Computed values

DD-RSH-CAM gives Zr on Ga's site in zinc-blende GaAs (space group F-43m) a d_min(Zr–As), q = +1 of 2.57 Å and a Zr off-site displacement, q = +1 of 0.18 Å.

HSE06 on r2SCAN+rVV10 geometries predicts that a 5-layer stack of MoS2 in AbA CaC AbA BcB CaC stacking (stacking listed bottom to top, anions in uppercase) (remark: not checked against measurements) has a calculated E_gap of 1.5 eV.